Computed values

Crystal, Space group, Method, Band-gap shift per unit pressure [meV/GPa], Calculated slope of Eg versus the natural logarithm of volume [eV], Calculated rate of change of the minimum vertical gap with the natural logarithm of volume [eV], K [GPa]
monoclinic C2H3CuN4S, P21/c, r²SCAN+rVV10, -43.1, 1.04, 0.97, 24.0